Computed values

compound  system  functional  remark  result
a free-standing (-111) film of 3 cation layers cut from monoclinic (P21/c) HfO2  with 4 H2O taken up on each face per 44 Å² cell  one-shot HSE06 on r2SCAN+rVV10 orbitals and geometries  not checked against measurements; some molecules are loosely bound and turn easily; sensitive to the arrangement of H; the k-mesh can miss a band edge  χ (from bulk CBM, face with higher E_vac) 0.45 eV; electron affinity (EA) based on the bulk conduction band edge, on the side where the vacuum level is lower 0.42 eV
Pca2_1 Hf0.5Zr0.5O2 (011) slab in vacuum (8 cation layers)  polarization along the c axis, alternating Hf/Zr layers, per 37 Å² surface cell: 2 adsorbed H2O per side, 1 H⁺ moved from the positive to the negative side  r2SCAN+rVV10  not checked against measurements; sensitive to the arrangement of H; the k-mesh can miss a band edge  χ (bulk CBM, P⁺ surface) 2.89 eV; depth of the bulk conduction band minimum below the vacuum level of the negative polar face 1.52 eV
a free-standing (011) film of 8 cation layers cut from polar orthorhombic (Pca21) ZrO2  polar axis c, with 2 H2O taken up on each face and 1 × (H⁺ taken off on the positive face and H⁺ added on the negative face) per 38 Å² cell  one-shot HSE06 on r2SCAN+rVV10 orbitals and geometries  not checked against measurements; sensitive to the arrangement of H; the k-mesh can miss a band edge  χ (bulk CBM, P⁺ surface) 2.45 eV; depth of the bulk conduction band minimum below the vacuum level of the negative polar face 1.31 eV